[r2SCAN+rVV10] a free-standing (-111) film of 6 cation layers cut from monoclinic (P21/c) HfO2, with 2 H2O taken up on each face, doped with 2 La for Hf and 1 O vacancy per 44 Å² cell, dopants in the second cation layer (remark: not checked against measurements; sensitive to the arrangement of H; the k-mesh can miss a band edge): ionisation energy (face near the dopants) = 6.13 eV, ionisation energy (far face) = 6.46 eV, electron affinity (face near the dopants) = 1.70 eV, electron affinity (far face) = 2.03 eV, calculated band gap (counting any surface states) = 4.4 eV
[one-shot HSE06 on r2SCAN+rVV10 orbitals and geometries] a free-standing (0001) film of 6 cation layers cut from hexagonal (P-3m1) La2O3, indexed on a 3.9 × 3.9 × 6.1 Å cell, 2×2 cell, bare, doped with 1 Al for La per 53 Å² cell, dopants in the middle layers (remark: not checked against measurements; the k-mesh can miss a band edge): ionisation energy (face with the higher vacuum level) = 6.37 eV, ionisation energy (face with the lower vacuum level) = 5.81 eV, electron affinity (face with the higher vacuum level) = 1.47 eV, electron affinity (face with the lower vacuum level) = 0.91 eV, calculated band gap (counting any surface states) = 4.9 eV
[r2SCAN+rVV10] free-standing ZrO2 slab (parent phase: antipolar orthorhombic Pbca, orientation: (001), cation layers: 6), 2 Y on Zr sites and 1 O vacancy per 53 Å² cell, dopants in the innermost layers, clean surfaces, indices of the 10.1 × 5.3 × 5.1 Å bulk cell (remark: not checked against measurements; the doped film is only metastable; the k-mesh can miss a band edge): ionisation energy (face with the higher vacuum level) = 6.96 eV, ionisation energy (face with the lower vacuum level) = 6.54 eV, electron affinity (face with the higher vacuum level) = 3.10 eV, electron affinity (face with the lower vacuum level) = 2.68 eV, calculated band gap (counting any surface states) = 3.9 eV
[one-shot HSE06 on r2SCAN+rVV10 orbitals and geometries] a free-standing (011) film of 8 cation layers cut from monoclinic (P21/c) Hf0.5Zr0.5O2, Hf and Zr in alternate planes, with 1 NH3 taken up on each face per 38 Å² cell (remark: this method missed its lab check; sensitive to the arrangement of H; the k-mesh can miss a band edge): ionisation energy (from the bulk band edge, face with the higher vacuum level) = 6.89 eV, ionisation energy (from the bulk band edge, face with the lower vacuum level) = 6.85 eV
[one-shot HSE06 on r2SCAN+rVV10 orbitals and geometries] 10-cation-layer rutile (P42/mnm) TiO2(001) slab in vacuum, 2×2 cell (84 Å²), 2 O on each side, each exchanged for 2 Cl (remark: not checked against measurements; the k-mesh can miss a band edge): ionisation energy (mean of both faces) = 8.77 eV
[HSE06 on r2SCAN+rVV10 geometries] a free-standing (101) film of 8 cation layers cut from polar orthorhombic (Pca21) ZrO2, polar axis c, with 1 × (O added as a peroxide) on each face per 37 Å² cell (remark: this method missed its lab check; it may have no barrier to the lower form; only metastable; the k-mesh can miss a band edge): ionisation energy (from the bulk band edge, polarization's positive face) = 6.47 eV, ionisation energy (from the bulk band edge, polarization's negative face) = 9.56 eV
[r2SCAN+rVV10] free-standing (-111) slab of monoclinic (P21/c) ZrO2 with 6 cation layers, dysprosium doping in the innermost layers, 2 Dy in place of Zr plus 1 O vacancy per 44 Å², bare surfaces (remark: not checked against measurements; the k-mesh can miss a band edge; 4f levels left out): ionisation energy (face with the higher vacuum level) = 6.86 eV, ionisation energy (face with the lower vacuum level) = 6.47 eV, electron affinity (face with the higher vacuum level) = 3.31 eV, electron affinity (face with the lower vacuum level) = 2.92 eV, calculated band gap (counting any surface states) = 3.5 eV
[r2SCAN+rVV10] a free-standing (100) film of 6 cation layers cut from polar orthorhombic (Pca21) ZrO2, polar axis c, 1×2 cell, bare, doped with 1 Sn for Zr per 51 Å² cell, dopants in the middle layers (remark: not checked against measurements; the doped film is only metastable; the k-mesh can miss a band edge): ionisation energy (face with the higher vacuum level) = 7.59 eV, ionisation energy (face with the lower vacuum level) = 7.38 eV, electron affinity (face with the higher vacuum level) = 3.78 eV, electron affinity (face with the lower vacuum level) = 3.57 eV, calculated band gap (counting any surface states) = 3.8 eV
[r2SCAN+rVV10] 6-cation-layer rutile (P42/mnm) SnO2(110) slab in vacuum, (2×1) surface supercell, unpassivated, 2 In_Sn + 1 V_O per 43 Å², dopants in the top cation layer (remark: not checked against measurements; the k-mesh can miss a band edge): ionisation energy (face near the dopants) = 6.62 eV, ionisation energy (far face) = 7.45 eV, electron affinity (face near the dopants) = 5.60 eV, electron affinity (far face) = 6.43 eV, calculated band gap (counting any surface states) = 1.0 eV
[r2SCAN+rVV10] a free-standing (100) film of 6 cation layers cut from polar orthorhombic (Pca21) HfO2, polar axis c, 1×2 cell, bare, doped with 1 Ta for Hf and 1 N for O per 51 Å² cell, dopants in the middle layers (remark: not checked against measurements; the doped film is only metastable; the k-mesh can miss a band edge): ionisation energy (face with the higher vacuum level) = 7.67 eV, ionisation energy (face with the lower vacuum level) = 7.63 eV, electron affinity (face with the higher vacuum level) = 3.76 eV, electron affinity (face with the lower vacuum level) = 3.72 eV, calculated band gap (counting any surface states) = 3.9 eV
[r2SCAN+rVV10] freestanding (101)-oriented tetragonal ZrO2 (P42/nmc) thin film with a thickness of 6 cation layers, 3.6 × 3.6 × 5.2 Å indexing cell, 2 H2O per face, 2 Zr replaced by La and 1 missing O per 45 Å² cell, dopants in the middle layers (remark: not checked against measurements; sensitive to the arrangement of H; the k-mesh can miss a band edge): ionisation energy (face with the higher vacuum level) = 6.96 eV, ionisation energy (face with the lower vacuum level) = 6.77 eV, electron affinity (face with the higher vacuum level) = 2.75 eV, electron affinity (face with the lower vacuum level) = 2.56 eV, calculated band gap (counting any surface states) = 4.2 eV
[r2SCAN+rVV10] unsupported 6-cation-layer (100) slab cleaved from ferroelectric o-Hf0.5Zr0.5O2 (Pca21), polar axis c, Hf and Zr in alternate planes, 1×2 cell, bare, doped with 1 Y for Hf and 1 interstitial H per 51 Å² cell, dopants in the middle layers (remark: not checked against measurements; the doped film is only metastable; the k-mesh can miss a band edge): ionisation energy (face with the higher vacuum level before doping) = 7.52 eV, ionisation energy (face with the lower vacuum level before doping) = 7.65 eV, electron affinity (face with the higher vacuum level before doping) = 3.36 eV, electron affinity (face with the lower vacuum level before doping) = 3.49 eV, calculated band gap (counting any surface states) = 4.2 eV